Computed values

rearranged form of amorphous InGaZnO4 with OH, then modified (OH replaced by F: 6.9 per nm²), recoil ejection of GaF from the surface, kick along the outward normal to the group GaF as a whole with ligands that it shared with its neighbours, which has 3 Ga-O, 1 Ga-F and 1 F-In bonds to the surface and whose Ga lies 1.70 Å below the highest atom, 1.16 nm² cell at 0 K, one trajectory after a recoil of 14.17 eV, the departing fragment being the kicked atoms with any ligands that hung on them, less any that have broken away | r2SCAN molecular dynamics (remark: a learned potential made the glass) | F_restore on the departing fragment, t = 9.58 fs 6.59 eV/Å | F_restore on the departing fragment, t = 20.52 fs 4.66 eV/Å | F_restore on the departing fragment, t = 32.73 fs 3.10 eV/Å | F_restore on the departing fragment, t = 46.6 fs 2.21 eV/Å | F_restore on the departing fragment, t = 61.71 fs 1.24 eV/Å | F_restore on the departing fragment, t = 78.16 fs 3.51 eV/Å
initially bare monoclinic HfO2(-111), then modified (O replaced by 2 Cl: 5.3 per nm²), recoil ejection of HfCl2 from the surface, kick along the outward normal to the group HfCl2 as a whole with ligands that it shared with its neighbours, which has 4 Hf-O and 2 Cl-Hf bonds to the surface and whose Hf lies 5.73 Å below the highest atom, 1.31 nm² cell at 0 K, one trajectory after a recoil of 19.99 eV, the departing fragment being the kicked atoms with any ligands that hung on them, less any that have broken away | r2SCAN molecular dynamics (remark: may be off, as the trajectory didn't conserve energy well) | F_restore on the departing fragment, t = 14.58 fs 7.10 eV/Å | F_restore on the departing fragment, t = 29.61 fs 6.58 eV/Å | F_restore on the departing fragment, t = 45.84 fs 4.73 eV/Å | F_restore on the departing fragment, t = 63.32 fs 3.30 eV/Å | F_restore on the departing fragment, t = 81.05 fs 4.47 eV/Å | F_restore on the departing fragment, t = 105.89 fs 3.92 eV/Å
Si0.5Ge0.5(100)-(2×1), with one H on each dimer atom, then modified (added O: 3.3 per nm²), recoil ejection of SiO2 from the surface, kick along the outward normal to the group SiO2 as a whole with ligands that it shared with its neighbours, which has 1 Si-Ge, 1 Si-O and 2 O-Si bonds to the surface and whose Si lies 2.69 Å below the highest atom, 1.22 nm² cell at 0 K, one trajectory after a recoil of 16.15 eV, the departing fragment being the kicked atoms with any ligands that hung on them, less any that have broken away | r2SCAN molecular dynamics | F_restore on the departing fragment, t = 83.02 fs 0.31 eV/Å | F_restore on the departing fragment, t = 100.85 fs 1.43 eV/Å | F_restore on the departing fragment, t = 123.35 fs 2.20 eV/Å | F_restore on the departing fragment, t = 157.85 fs -0.18 eV/Å
F-modified Al(111) (10.9 F nm⁻² added to the bare surface), recoil ejection of AlF from the surface, kick along the outward normal to the group AlF as a whole, which has 4 Al-F bonds to the surface and whose Al lies 1.55 Å below the highest atom, 0.83 nm² cell at 0 K, one trajectory after a recoil of 8.323 eV, the departing fragment being the kicked atoms with any ligands that hung on them, less any that have broken away | r2SCAN molecular dynamics | F_restore on the departing fragment, t = 9.01 fs 5.73 eV/Å | F_restore on the departing fragment, t = 21.26 fs 5.45 eV/Å | F_restore on the departing fragment, t = 36.84 fs 1.98 eV/Å | F_restore on the departing fragment, t = 59.1 fs 0.79 eV/Å | F_restore on the departing fragment, t = 86.66 fs 0.93 eV/Å | F_restore on the departing fragment, t = 119.35 fs -0.08 eV/Å
H-modified W(110) (1.2 H nm⁻² added to the bare surface), recoil ejection of WH from the surface, kick along the outward normal to the group WH as a whole with ligands that it shared with its neighbours, which has 10 W-W and 2 H-W bonds to the surface and whose W lies 1.10 Å below the highest atom, 0.85 nm² cell at 0 K, one trajectory after a recoil of 10.74 eV, the departing fragment being the kicked atoms with any ligands that hung on them, less any that have broken away | r2SCAN molecular dynamics | F_restore on the departing fragment, t = 177.79 fs 1.55 eV/Å | F_restore on the departing fragment, t = 239.74 fs -0.47 eV/Å | F_restore on the departing fragment, t = 317.54 fs 0.24 eV/Å
fluorinated monoclinic ZrO2(001), with 7.5 bridging F per nm², recoil ejection of ZrF2 from the surface, kick along the outward normal to the group ZrF2 as a whole with ligands that it shared with its neighbours, which has 4 Zr-O and 2 F-Zr bonds to the surface and whose Zr lies 1.14 Å below the highest atom, 1.07 nm² cell at 0 K, one trajectory after a recoil of 13.88 eV, the departing fragment being the kicked atoms with any ligands that hung on them, less any that have broken away | r2SCAN molecular dynamics | F_restore on the departing fragment, t = 134.03 fs 0.91 eV/Å | F_restore on the departing fragment, t = 167.03 fs 2.13 eV/Å | F_restore on the departing fragment, t = 203.03 fs 1.37 eV/Å | F_restore on the departing fragment, t = 242.03 fs 1.37 eV/Å